First-principles data

formula	system	theory	Bader charge of Ni (ground state) [e]	Bader charge of Ni (with the core hole, counting its charge) [e]
clean NiAl(110) surface	surface Ni atom (bonded to 6 Al and 4 Ni, and to N of the adsorbate; 0.2 Å below the adsorbate-free surface's top heavy atom) beside intact adsorbed Co(CO)3(NO), coverage 1.08 per nm²	r²SCAN on r²SCAN+rVV10 geometries	-1.26	-0.64